## perovskite SrTiO3, (111) film at +2% biaxial strain, space group Cc, pseudocubic axes a ≤ b ≤ c, single domain at 0 K and fixed strain
r2SCAN+rVV10 with PBEsol's Born charges and ε∞ results
remark: this method missed its lab check; functionals give different space groups; seems to include a switch that may be irreversible; the cell is polar, so this may be a frozen ferroelectric's response; r2SCAN+rVV10 missed a lab check of how strain shifts anatase's soft mode; omits the quantum motion that keeps real SrTiO3 non-polar
field-induced polarization perpendicular to the film at 1 MV/cm, for the softer field polarity: 23.06 μC/cm²
out-of-plane energy storage density at 1 MV/cm (softer polarity): 4.25 J/cm³

## oxygen-deficient Al-doped rutile TiO$_{2}$ (2 Ti-site Al and 1 O vacancy in 8 f.u.), most stable configuration found, (101)-oriented film, +2% in-plane biaxial strain, P1 symmetry, axes of the ideal rutile cell, monodomain at 0 K and fixed strain
r2SCAN+rVV10 with PBEsol's Born charges and ε∞ results
remark: this method missed its lab check; the cell is polar, so this may be a frozen ferroelectric's response; r2SCAN+rVV10 missed a lab check of how strain shifts anatase's soft mode; undoped rutile TiO2 comes out much too soft
field-induced polarization perpendicular to the film at 1 MV/cm, for the softer field polarity: 5.54 μC/cm²
out-of-plane energy storage density at 1 MV/cm (softer polarity): 2.77 J/cm³